DFT results

| compound | symmetry | system | theory | remark | closest hydrogen–zirconium distance, charge state -2 [Å] | H off-site displacement, q = -2 [Å] | closest hydrogen–zirconium distance, charge state -3 [Å] | H off-site displacement, q = -3 [Å] |
|---|---|---|---|---|---|---|---|---|
| O2 Zr1 | Pca21, No. 29 | H-on-O substitution, site 4a, local environment Zr: 3, O: 1, mean bond length at the site 2.23 Å | DFT-HSE06 | this charge state isn't settled | 2.01 | 0.44 | 2.00 | 0.45 |